r²SCAN run on SrMg4Ge3 (P4/mmm) finished: modulus of rigidity = 43 GPa, Young's modulus = 102 GPa
r2SCAN with independent particles and HSE06's gap, at 589 nm run on hexagonal YGaO3 (P63cm) finished: Δn at 589 nm (for hν < direct Eg) = 0.008, n at 589 nm (for ħω < direct Eg) = 1.94
HSE06 run on MgCdSi2As4 (I-4) finished: κph at 300 K along the most thermally conductive direction, from the BTE at the HSE06 level = 10.89 W m⁻¹ K⁻¹
DD-r2SCANH with spin-orbit coupling run on BaSi7P10 (P1) finished: offset of the lowest direct gap above the band gap computed with DD-r²SCANH = 0.10 eV